Calculated properties

amorphous In-Zn oxide (In:Zn = 1:5), Zn atom (bonded to 4 O; 3.99 Å from the defect) at interstitial H (charge -1; as H on metal; nearest metals Zn at 1.6 Å, In at 1.9 Å, Zn at 2.2 Å, Zn at 3.1 Å and In at 3.2 Å) by r2SCAN (remark: such values missed their lab check; a learned potential made the glass; usually not the lowest form at this charge; includes a lasting rearrangement of the glass) → nuclear quadrupole coupling constant C_Q of ⁶⁷Zn 23.2 MHz, η_Q 0.58
amorphous Ga-Zn-O with Ga:Zn = 1:5, Zn atom (bonded to 3 O and 1 H; to 4 O without the defect; 1.73 Å from the defect) at an O vacancy holding two H (charge +2; as one H on metal and a hydroxyl; the missing O was bonded to 1 Ga and 3 Zn; nearest metals Ga at 1.7 Å, Zn at 2.1 Å, Zn at 2.1 Å, Zn at 2.3 Å and Zn at 3.4 Å) by LAK on r²SCAN geometries (remark: such values missed their lab check; a learned potential made the glass) → nuclear quadrupole coupling constant C_Q of ⁶⁷Zn -18.0 MHz
amorphous In-Zn-O with In:Zn = 1:3, Zn atom (bonded to 4 O; 3.07 Å from the defect) at an O vacancy holding one H (charge -1; as H on metal; the missing O was bonded to 1 In and 3 Zn; nearest metals Zn at 1.9 Å, Zn at 2.0 Å, Zn at 2.1 Å, In at 2.2 Å and Zn at 3.1 Å) by r2SCAN (remark: such values missed their lab check; a learned potential made the glass; it may ionize in a larger cell; metals trap two of the electrons, and in HSE06 such forms are almost never as stable as charge +1) → nuclear quadrupole coupling constant C_Q of ⁶⁷Zn 10.9 MHz, η_Q 0.86
amorphous Ga-Zn-O with Ga:Zn = 2:1, Zn atom (bonded to 4 O at 1.90 to 2.09 Å), defect-free quenched configuration #8 by r²SCAN with semicore states (remark: such values missed their lab check; a learned potential made the glass) → nuclear quadrupole coupling constant C_Q of ⁶⁷Zn 26.3 MHz
amorphous In-Ga-Zn oxide (In:Ga:Zn = 2:1:3), Zn atom (bonded to 5 O; 2.58 Å from the defect) at interstitial H (charge -1; as a hydroxyl; nearest metals In at 2.3 Å, In at 2.5 Å, Zn at 2.5 Å, Zn at 2.6 Å and Zn at 2.7 Å) by LAK on r²SCAN geometries (remark: such values missed their lab check; a learned potential made the glass; metals trap two of the electrons, and in HSE06 such forms are almost never as stable as charge +1; the sign means little, as η is near 1) → nuclear quadrupole coupling constant C_Q of ⁶⁷Zn 22.1 MHz
amorphous Ga-Zn-O with Ga:Zn = 1:1, Zn atom (bonded to 4 O at 1.90 to 2.04 Å) (the lower in coupling of 2 such), defect-free quenched configuration #8 by r²SCAN with semicore states (remark: such values missed their lab check; a learned potential made the glass) → nuclear quadrupole coupling constant C_Q of ⁶⁷Zn -22.9 MHz
amorphous 5:1:3 indium-gallium-zinc oxide, Zn atom (bonded to 5 O; to 4 O without the defect; 2.77 Å from the defect) at interstitial H (charge -1; as a hydroxyl; nearest metals Ga at 2.3 Å, Zn at 2.4 Å, In at 2.7 Å, Zn at 2.8 Å and In at 2.9 Å) by LAK on r²SCAN geometries (remark: such values missed their lab check; a learned potential made the glass; it may ionize in a larger cell; metals trap two of the electrons, and in HSE06 such forms are almost never as stable as charge +1; includes a lasting rearrangement of the glass) → nuclear quadrupole coupling constant C_Q of ⁶⁷Zn 28.1 MHz
amorphous Ga-Zn-O with Ga:Zn = 1:2, Zn atom (bonded to 4 O at 1.93 to 2.09 Å) (the lower in coupling of 2 such), defect-free quenched configuration #7 by LAK on r²SCAN geometries (remark: such values missed their lab check; a learned potential made the glass) → nuclear quadrupole coupling constant C_Q of ⁶⁷Zn -17.2 MHz
amorphous 1:3:6 indium-gallium-zinc oxide, Zn atom (bonded to 4 O at 1.89 to 2.10 Å) (the lower in coupling of 2 such), defect-free quenched configuration #8 by LAK on r²SCAN geometries (remark: such values missed their lab check; a learned potential made the glass) → nuclear quadrupole coupling constant C_Q of ⁶⁷Zn -19.1 MHz
amorphous 1:2:1 indium-gallium-zinc oxide, Zn atom (bonded to 4 O at 1.94 to 2.03 Å), defect-free quenched configuration #5 by r²SCAN with semicore states (remark: such values missed their lab check; a learned potential made the glass) → nuclear quadrupole coupling constant C_Q of ⁶⁷Zn 16.9 MHz
amorphous In-Zn-O with In:Zn = 1:1, Zn atom (bonded to 4 O; 3.06 Å from the defect) at interstitial H (charge -1; as a hydroxyl; nearest metals Zn at 2.4 Å, Zn at 2.5 Å, Zn at 2.8 Å, Zn at 2.8 Å and Zn at 2.8 Å) by LAK on r²SCAN geometries (remark: such values missed their lab check; a learned potential made the glass; it may ionize in a larger cell; metals trap two of the electrons, and in HSE06 such forms are almost never as stable as charge +1) → nuclear quadrupole coupling constant C_Q of ⁶⁷Zn -16.4 MHz
amorphous In-Zn-O with In:Zn = 1:2, Zn atom (bonded to 4 O; 2.75 Å from the defect) at interstitial H (charge -1; as a hydroxyl; nearest metals Zn at 2.4 Å, Zn at 2.4 Å, In at 2.6 Å, In at 2.7 Å and Zn at 2.7 Å) by r2SCAN (remark: such values missed their lab check; a learned potential made the glass; it may ionize in a larger cell; metals trap two of the electrons, and in HSE06 such forms are almost never as stable as charge +1; includes a lasting rearrangement of the glass) → nuclear quadrupole coupling constant C_Q of ⁶⁷Zn -21.1 MHz, η_Q 0.60